Compound & Symmetry & Theory & Mass per unit volume [g/cm^3] & ΔE vs. competing phases [meV atom⁻¹] & Cohesive energy per atom [eV atom⁻¹] \\
\hline
Cd1 Cs1 Rb1 Se4 Si1 & C2/c & r2SCAN+rVV10 & 4.38 & 0 & 3.38 \\